Simulation summary

Formula & Space group & System & Functional & Remark & Result \\
\hline
a-InGaZnO4 terminated by OH at an areal density of 6.9 nm⁻² & - & band of the O-H stretch of hydrogen-bonded OH bonded to Ga and In (the higher in wavenumber of 2 such; one mode per cell) at the reacting site before the step O-SiH2(NEt2)* + H2O → O-SiH2(OH)* + HNEt2 (earlier: SiH2(NEt2)2 binds at O-H and loses NEt2 as HNEt2), slab model with a cell area of 1.2 nm² & rev-vdW-DF2 & such values missed their lab check in r2SCAN+rVV10; one small patch, and a learned potential made the glass & band position (harmonic approximation) 3257 cm⁻¹ \\
α-cristobalite SiO2(101) with 4.9 single silanols per nm² & - & band of the Si-O stretch of OH bonded to Hf and Si (one mode per cell) at the reacting site before the step O-HfCl3* + O → O-HfOCl2* + Cl (earlier: HfCl4 binds at O-H and loses Cl as HCl), 1.6 nm² cell & rev-vdW-DF2 & such values missed their lab check in r2SCAN+rVV10; less sure, as it couples to atoms that were held & band position (harmonic approximation) 799 cm⁻¹ \\
pristine Ta(110) & - & band of the bend of CH bonded to two C and Ru (mixed with the C-C stretch of CH bonded to two C and Ru; the highest in wavenumber of 6 such; 2 modes per cell) at the reacting site after the step RuCp2 → Ru(C5H5)* + C5H5*, slab model with a cell area of 1.2 nm² & r²SCAN+rVV10 & such values missed their lab check in r2SCAN+rVV10; the product may have lower forms & harmonic band position averaged over modes with intensities as weights 1445 cm⁻¹; harmonic frequency with H replaced by D 1327 cm⁻¹ \\
wurtzite gallium(III) nitride & P63mc, no. 186 & Ge–N complex (Ge_{Ga}–N_{i}), charge +1, C1 but nearly Cs symmetry, local vibrational mode: the 2nd highest of 4, an asymmetric Ge-N-Ga stretch & HSE06 at r²SCAN's lattice & - & harmonic wavenumber ν̃ 815 cm⁻¹ \\
wurtzite aluminum nitride & P63mc, no. 186 & Ca–H complex (Ca_{Al}–H_{i}), charge 0, Cs symmetry, local vibrational mode: the 3rd highest of 3, a bend or wag of H across its bond to N & r²SCAN & - & harmonic wavenumber ν̃ 1005 cm⁻¹ \\
cubic scandia & Ia-3, no. 206 & Al–H complex (Al_{Sc}–H_{i}), charge +1, C1 symmetry, local vibrational mode: the 3rd highest of 3, a bend or wag of H across its bond to O & HSE06 at r²SCAN's lattice & - & harmonic wavenumber ν̃ 888 cm⁻¹ \\
zinc blende indium(III) phosphide & F-43m, no. 216 & N–P complex (N_{P}–P_{In}), charge 0, C3v symmetry, local vibrational mode: the highest of 7 found about its light atoms, 2-fold degenerate & RPBE at r²SCAN's lattice & further local modes may be missing & vibrational wavenumber in the harmonic approximation using a cell with 64 sites and a single k point 541 cm⁻¹ \\
β-Si3N4(0001) functionalized with OH at 6.0/nm² and NH at 6.0/nm² & - & band of the rock of CH3 bonded to Si (mixed with the torsion of OH bonded to Si; the 3rd highest in wavenumber of 3 such; 3 modes per cell) at the reacting site after the step O-H* + SiMe3(NMe2) → O-SiMe3* + HNMe2, slab model with a cell area of 1.5 nm² & rev-vdW-DF2 & such values missed their lab check in r2SCAN+rVV10; the product may have lower forms; less sure, as it couples to atoms that were held & harmonic band position averaged over modes with intensities as weights 664 cm⁻¹ \\
pristine Mo(110) & - & band of the torsion of CH3 bonded to C (one mode per cell) at the reacting site after the step Ru(dmbd)(CO)3 → Ru(dmbd)(CO)2* + CO* (dmbd = 2,3-dimethylbutadiene), slab model with a cell area of 1.1 nm² & GGA-PBEsol & such values missed their lab check in r2SCAN+rVV10; the product may have lower forms & band position (harmonic approximation) 308 cm⁻¹ \\
Ru(0001), with a quarter layer of O in hcp hollows (2×2) & - & band of the rock of CH3 bonded to C (mixed with the wag of CH2 bonded to C and Zn; the 2nd highest in wavenumber of 4 such; 2 modes per cell) at the reacting site after the step ZnEt2 → ZnEt* + Et*, slab model with a cell area of 1.0 nm² & r²SCAN+rVV10 & such values missed their lab check in r2SCAN+rVV10; the product may have lower forms & harmonic band position averaged over modes with intensities as weights 1160 cm⁻¹; harmonic frequency with H replaced by D 949 cm⁻¹ \\
otherwise clean Si(111)-2×2 with adatoms & - & band of the bend of GeH bonded to three Si (2 modes per cell) at the reacting site before the step Cl* + H* → HCl(g) (at an adatom and the nearest rest atom (Si-Cl and Ge-H)), 1.5 nm² cell & rev-vdW-DF2 & - & harmonic band position averaged over modes with intensities as weights 553 cm⁻¹ \\
HfO2 (hafnia) & Pca21, no. 29 & Mg–Si complex (Mg_{Hf}–Si_{Hf}), charge -3, C1 symmetry, local vibrational mode: the highest of 2, mainly a stretch of O-Si & RPBE at r²SCAN's lattice & its lab check passed, but had no case like this & harmonic wavenumber ν̃ 793 cm⁻¹ \\